{"compound": "Y₃PdIn₂", "space_group": "P3̄m1", "method": "HSE12s", "lowest optical phonon frequency at Γ (imaginary shown as negative) [cm⁻¹]": -52.46}